DFT results

## TaNbCN [P31m]
r²SCAN results
density of states within about 0.4 eV of the Fermi level: 0.491 states/eV per atom

## Cu1 Mg1 O4 Pb2 [P4/mmm]
PBE results
energy of formation: -0.9 eV per atom

## Ga1 In5 Se6, 2D sheet, ε_biax = +0.75% in plane
PBEsol results
mean electron mass: 0.17 electron masses

## WC-type NbN, (0001) biaxial strain, ε = -3%
r²SCAN results
lattice constant a: 2.864 Å
lattice constant c: 2.909 Å
density: 8.589 g/cm³
mean distance to the nearest neighbour: 2.202 Å
shortest distance from N to its first shell of neighbours: 2.202 Å
longest distance from N to its first shell of neighbours: 2.202 Å
measured: unstrained NbN (WC type, P-6m2): a = 2.95, c = 2.772 Å (N-deficient, NbN0.80-NbN0.90); unstrained NbN (δ, cubic, B1 (rock-salt), Fm-3m): density = 8.47 g/cm³ (calculated from X-ray lattice constants)

## Ag1 F4 Fe1 [Cmmm], uniaxially strained by -1.5% along [100], zero transverse strain
MACE-MPA-0 (machine-learned potential) results
energy relative to the unstrained cell: 1.601 meV/atom
uniaxial stress, positive in tension: -2.264 GPa

## ZnSn4SeTe4 [I4mm]
PBE results
energy of formation: -0.3 eV per atom

## Mn2 O5 Sb2 [P3̄m1]
rev-vdW-DF2 results
energy of formation: -1.1 eV per atom

## Co1 Fe2 Mn1 [Pmmm], -1.5% [100] uniaxial strain
PBEsol results
density of states within about 0.2 eV of the Fermi level: 0.957 states/eV per atom
mean Fermi velocity: 2.536 10⁵ m/s
spin polarisation near the Fermi level: 53.13 %
largest spin moment on one atom: 2.499 μB
energy relative to the unstrained cell: 1.376 meV/atom
uniaxial stress, positive in tension: -3.005 GPa